{"compound": "hexagonal yttrium orthoaluminate", "space_group": "P63/mmc", "method": "r²SCAN+rVV10", "theoretical band gap E_g [eV]": 4.34}